| formula | symmetry | case | method | average DOS within approximately ±0.4 eV of the Fermi level [states/eV per atom] |
|---|---|---|---|---|
| Ca2Rh3Zn | R-3m | neutral Rh vacancy, 24-atom cell | PBEsol | 0.787 |